DFT results

* methylated amorphous SiO2 with 2.8 Si-CH3/nm² and 1.4 OH/nm² (model of SiOCH), reaction O-H* + AlHMe2 → O-AlHMe* + CH4 (AlHMe2 = hydridodimethylaluminium), 1.45 nm² cell, gas at 10 Pa: transition-state theory on ωB97M-V//r2SCAN+rVV10 (remark: r2SCAN+rVV10 missed its lab check on sticking probabilities; one patch of a glass that a learned potential made; the slab may have a lower form; with estimated vibrations) log10 of the net rate per site in s⁻¹, ignoring competing reactions (150 °C) 4.2, log10 of the net rate per site in s⁻¹, ignoring competing reactions (250 °C) 3.5, log10 of the net rate per site in s⁻¹, ignoring competing reactions (350 °C) 2.8, log10 of the net rate per site in s⁻¹, ignoring competing reactions (450 °C) 2.3